First-principles data

At the SevenNet-l3i5 (machine-learned potential) level, monoclinic Pt₃Se₂Te₄ in Cm, monoclinic shows a volume of 26.1 Å³ per atom.